Crystal; Space group; Case; Method; Remark; Result
amorphous indium gallium zinc oxide with an atomic ratio of In:Ga:Zn = 2:3:1; -; "O atom (neighbours Ga at 1.82 Å (which has 4 O), In at 2.05 Å (5 O), In at 2.15 Å (6 O); 1.91 Å from the defect) at an O vacancy (charge +2; the missing O was bonded to 2 In, 1 Ga and 1 Zn; nearest metals In at 2.3 Å, In at 2.6 Å, Zn at 2.7 Å, Ga at 2.7 Å and In at 3.4 Å)"; HSE06 ΔSCF on r2SCAN geometries; "not checked against measurements; a learned potential made the glass; without the cell's charged background, about 0.2 eV higher per unit of positive charge"; O 1s core-level binding energy shift relative to the O average in the defect-free film 0.84 eV
all-amorphous Al₂O₃-on-In₃GaZn₂O₈ stack; -; "O atom (bonded to 3 Al at 1.77 to 2.09 Å; 0.4 Å into the amorphous Al2O3 from the interface) in a stack"; PBEsol ΔSCF on HSE06 geometries; "atoms' shifts narrowly missed their lab check; one small model of the interface"; "O 1s core-level shift with respect to the mean binding energy in the a-Al₂O₃ interior -0.07 eV; initial-state O 1s core-level shift with respect to the average line position inside the a-Al₂O₃ 0.25 eV; final-state term of ΔEB(O 1s) relative to the mean line inside the a-Al₂O₃ -0.32 eV"
SiO2 on Si(001) (model 3); -; "O atom (bonded to 2 Si at 1.61 to 1.62 Å with an angle of 156°; 4.1 Å from the defect's centre; 0.3 Å into the amorphous SiO2 from the interface) at a Si vacancy with added 3 H (charge +1; 3.3 Å into the Si from the interface) in a stack"; PBEsol ΔSCF on HSE06 geometries; "atoms' shifts narrowly missed their lab check; one small model of the interface; a final state kept from drawing electrons into an empty level"; "XPS binding-energy shift of O 1s from the same atom's defect-free value 0.20 eV; initial-state part of the defect-induced O 1s BE shift (same atom, with vs. without the defect) 0.20 eV; final-state (screening) contribution to the O 1s binding energy shift relative to the same atom in the defect-free structure 0.00 eV"
tetragonal SrTiO3; I4/mcm; Pt on Ti's site, charge 0, atom: O with 1 Ti at 1.94 Å, 1 Pt at 1.99 Å and 4 Sr at 2.66 to 2.89 Å, 2.0 Å from the defect; HSE06 ΔSCF on r2SCAN geometries; such values missed their lab check; "oxygen 1s core-electron binding energy minus its value at the same site in the defect-free lattice 0.47 eV; O 1s core-level binding energy shift relative to the average over O sites in the perfect crystal 0.47 eV"
amorphous indium gallium zinc oxide with an atomic ratio of In:Ga:Zn = 1:3:6; -; "O atom (neighbours Zn at 1.85 Å (which has 3 O), Ga at 1.96 Å (5 O), Zn at 1.98 Å (4 O), Zn at 2.10 Å (4 O); 3.27 Å from the defect) at an O vacancy (charge 0; the missing O was bonded to 4 Zn; nearest metals Zn at 1.6 Å, Zn at 1.8 Å, Zn at 1.9 Å, Zn at 2.6 Å and Ga at 3.5 Å)"; HSE06 ΔSCF on r2SCAN geometries; "not checked against measurements; a learned potential made the glass"; O 1s core-level binding energy shift relative to the O average in the defect-free film -0.35 eV
clean m-HfO₂(1̄11); -; O atom (bonded to C and Si) of intact adsorbed Si(OEt)4, surface concentration Γ = 0.76 nm⁻²; PBEsol ΔSCF on r2SCAN+rVV10 geometries; not checked against measurements; ΔBE(O 1s) vs. O bonded to C and Si in TEOS(g) -0.21 eV
rhombohedral lanthanum aluminate; R3̄c; pair made of a missing La atom and F replacing O, charge -2, atom: O with 2 Al at 1.86 to 1.87 Å and 3 La at 2.53 to 2.66 Å, 2.7 Å from the defect; PBEsol ΔSCF on r2SCAN geometries; such values missed their lab check; O 1s XPS chemical shift relative to the defect-free host -0.43 eV
monoclinic zirconia; P2₁/c; pair made of Ta replacing Zr and Ge replacing Zr, charge -1, atom: O with 1 Ta at 2.07 Å and 2 Zr at 2.15 to 2.17 Å, 2.1 Å from the defect; HSE06 ΔSCF on r2SCAN geometries; such values missed their lab check; "oxygen 1s core-electron binding energy minus its value at the same site in the defect-free lattice -0.62 eV; O 1s core-level binding energy shift relative to the average over O sites in the perfect crystal -0.37 eV"